Computed values

bixbyite In2O3 [Ia-3], Cu on In's site, charge -1, spin 1/2, on the In site with 6 O at a mean 2.19 Å, about C2 symmetry, nucleus: In with 6 O at 2.11 to 2.22 Å, 3.4 Å from the atom with the most spin, mean of 2 alike; r2SCAN on HSE06 geometries; quadrupole coupling eQVzz/h of ¹¹⁵In: 137 MHz; net spin on the atom (in its Voronoi cell): 0.000 electrons
InGaZnO4 [P2/m], Pt on Ga's site, Ga and Zn ordered in rows, charge +2, spin 1/2, about C1 symmetry, nucleus: In with 6 O at 2.13 to 2.25 Å, 3.68 Å from the atom with the most spin; HSE (remark: the sign means little, as η is near 1); quadrupole coupling eQVzz/h of ¹¹⁵In: 158 MHz; field-gradient asymmetry η: 0.97